Simulation summary

hcp Ho by r2SCAN+D3 (remark: 4f moments left out) -> μ_spin(Ho) 0.34 μ_B [experiment: ordered moment 9.5 μB (hexagonal, for Ho, neutron diffraction)]